DFT results

Crystal	Space group	Theory	Remark	Formation enthalpy [eV atom⁻¹]
Ir<sub>3</sub>NiSi<sub>8</sub>	Pmmm, #47	DFT (PBE)	doubtful: it includes the strain energy of another functional's geometry	-0.47
Sm<sub>2</sub>Cu<sub>9</sub>Mn<sub>3</sub>P<sub>7</sub>	Pm, #6	DFT (PBE)	-	-0.45
Hf<sub>2</sub>TiVN<sub>4</sub>	P4mm, #99	revTPSS	doubtful: it includes the strain energy of another functional's geometry	-1.60
Pb<sub>2</sub>HgS<sub>3</sub>	Immm, #71	DFT (LDA)	-	-0.45
Mg<sub>2</sub>PbSn<sub>2</sub>S<sub>5</sub>	I4/mmm, #139	DFT (PBE)	-	-0.77
Ti<sub>4</sub>C<sub>3</sub>N	Pm-3m, #221	DFT (r2SCAN)	-	-1.30
Sn<sub>3</sub>ZnO<sub>4</sub>	Cm, #8	rev-vdW-DF2	-	-1.28
RbK5Cl6	#12	MACE-MPA-0+D3(BJ) (machine-learned potential)	-	-2.18